Q: What does PBEsol on HSE06 geometries give for Ca on Zr's site next to a vacancy of O in monoclinic ZrO2 (P21/c) (charge +1, spin 1/2, on the O site with 3 Zr at a mean 2.09 Å, about C1 symmetry, nucleus: Zr with 7 O at 2.03 to 2.27 Å, 2.15 Å from the atom with the most spin) (remark: this charge is never the stable one; the isotropic part is numerically unsure by about 3 MHz; the isotropic part lacks core polarization)?
A: The isotropic ⁹¹Zr hyperfine coupling a is 6.99 MHz.

Task: estimate the harmonic transition-state theory on r²SCAN+rVV10//rev-vdW-DF2 result for dissociation of one N(CH3)2 ligand from adsorbed Al(N(CH3)2)3, giving Al(N(CH3)2)2* and N(CH3)2*, on Al/Sc-terminated Al3Sc(111) at a Cl precoverage of 6.9 nm⁻² (slab cell with a surface area of 2.03 nm²) (remark: the same calculation in rev-vdW-DF2 missed its lab check on clean surfaces' barriers; the layer rearranges into a higher form than its reference, and a lower one may exist; may be too fast, as any rise to the separated fragments isn't counted).
Answer: log10 of the forward rate constant in s⁻¹ (200 °C) 6.8, log10 of the forward rate constant in s⁻¹ (300 °C) 7.8 and log10 of the forward rate constant in s⁻¹ (400 °C) 8.5

Task: estimate the PBEsol on r²SCAN geometries result for an extra Ag atom in amorphous Ni50Zr50 (relaxed from the largest voids, mean over sites) (remark: not checked against measurements; a learned potential made the glass).
Answer: solution energy (against bulk Ag) 0.39 eV and solution energy at the easiest hop's saddle (against bulk Ag) 1.66 eV

Q: What does r2SCAN meta-GGA give for an O atom (bonded to 2 In, 1 Ga and 1 Zn; 3.57 Å from the defect) at an O vacancy holding one H (charge +1; as H on metal; the missing O was bonded to 2 In, 1 Ga and 1 Zn; nearest metals Ga at 1.8 Å, Zn at 2.1 Å, In at 2.2 Å, In at 2.5 Å and In at 3.4 Å) in a-InGaZnO (In:Ga:Zn = 3:2:1) (remark: such values missed their lab check; a learned potential made the glass)?
A: The quadrupole coupling C_Q of ¹⁷O is 2.63 MHz and the field-gradient asymmetry η is 0.34.

Task: estimate the r2SCAN meta-GGA result for a Ga atom (bonded to 4 O; 3.99 Å from the defect) at interstitial H (charge -1; as a hydroxyl; nearest metals Ga at 2.4 Å, In at 2.6 Å, Ga at 2.7 Å, Ga at 2.8 Å and Ga at 3.1 Å) in amorphous In-Ga oxide (In:Ga = 1:2) (remark: such values missed their lab check; a learned potential made the glass; metals trap two of the electrons, and in HSE06 such forms are almost never as stable as charge +1; includes a lasting rearrangement of the glass).
Answer: quadrupole coupling C_Q of ⁷¹Ga 22.9 MHz and field-gradient asymmetry η 0.83

Task: estimate the HSE06-D3(BJ)//r²SCAN+rVV10 result for the etch step *Ga + *OH + HCl(g) + H2O(g) → *Ga-Cl + H2O(g) + H2O(g) (HCl turning OH into H2O, with H2O as the proton's relay) on slab of GaN(0001) passivated with OH on ¾ of its uppermost Ga atoms and H2O on the remaining ¼ (1.05 nm² slab cell) (remark: not checked against measurements; the polar slab has an unscreened field; the surface is metastable, as it has a lower form).
Answer: co-adsorption energy of both molecules before reaction (negative if bound) -1.07 eV, reaction energy (from the separated reactants to the separated products) -0.69 eV, reaction energy (from the separated reactants to the separated products, at the best site found) -0.72 eV, reaction energy (from the separated reactants to the adsorbed products, before desorption) -1.00 eV and desorption energy of both gaseous products 0.31 eV

Q: What does r²SCAN+rVV10 give for a shorted capacitor with a tetragonal BaTiO3 (001) ferroelectric layer (P4mm) on SrRuO3(001) with SrO termination and under Ag(001) (17 cation planes thick, ending in TiO2, cubic perovskite SrRuO3 and fcc Ag strained to fit the film, abrupt single-domain model, polarized away from the top interface, reached by spontaneous reversal from the opposite polarity, at the interface that the polarization points toward) (remark: not checked against measurements)?
A: The areal density of contacts from the film's Ti to the electrode's Sr is 25.4 per nm², the shortest length of contacts from the film's Ti to the electrode's Sr is 3.41 Å, the mean length of contacts from the film's Ti to the electrode's Sr is 3.41 Å, the areal density of contacts from the film's Ba to the electrode's Sr is 6.4 per nm², the shortest length of contacts from the film's Ba to the electrode's Sr is 4.00 Å and the mean length of contacts from the film's Ba to the electrode's Sr is 4.00 Å.

Task: estimate the DD-PBE0 on r²SCAN geometries result for iron interstitial in amorphous Al2O3 (average of the lowest-energy sites of the cells) (remark: not checked against measurements; a learned potential made the glass).
Answer: transition level above valence band (+3/+2) 2.23 eV, transition level above valence band (+2/+1) 5.58 eV and transition level above valence band (+1/-1) 5.78 eV

Q: What does HSE06 hybrid DFT give for a complex of a S substitutional on O and an As substitutional on Si in alpha-quartz silicon(IV) oxide (minimum-energy configuration at every charge state) (remark: not checked against measurements)?
A: The transition level above valence band (+1/0) is 4.19 eV, the pressure coefficient of the transition level's height above the valence band (+1/0) is 120 meV/GPa and the pressure coefficient of the transition level's depth below the conduction band (+1/0) is -15 meV/GPa.

Q: What does HSE06-D3(BJ)//r²SCAN+rVV10 give for the etch step CHF3(g) → CHF (on 1 N) + 2 F (each on 1 Si), with the surface's Si-N parted, and Si-N and Si-N formed (CHF3 breaking its C-F bond) on unpassivated β-Si3N4 (0001) surface (A_cell = 1.50 nm²) (remark: not checked against measurements; the surface is metastable, as it has a lower form)?
A: The reaction energy (from the separated reactants to the product) is -5.42 eV.

Q: What does r2SCAN meta-GGA give for an extra Mo atom in amorphous As2Se3 (charge +2, mean over cells' lowest sites) (remark: this method missed its lab check; a learned potential made the glass; the guest binds to a flaw of the glass in some cells)?
A: The distance from Mo to its nearest atom is 2.33 Å.

Q: What does r2SCAN meta-GGA give for MgZnO2 (Pmc21) with Sb replacing 6.25% of the Zn atoms, i.e. 1.3×10²¹ Sb atoms per cm³ (ordered alloy, neutral dopant supercell, cell not relaxed after doping (undoped r2SCAN lattice), m site, no spin-orbit) (remark: the same calculation in HSE06 missed its lab check; another form is close in energy, and other methods may prefer it)?
A: The calculated change in the band gap (undoped host with as many electrons in jellium) is -0.030 eV, the rise of the absorption edge (undoped host with as many electrons in jellium) is 1.085 eV, the optical effective mass (undoped host with as many electrons in jellium) is 0.505 m_e and the unscreened plasma energy (undoped host with as many electrons in jellium) is 1.90 eV.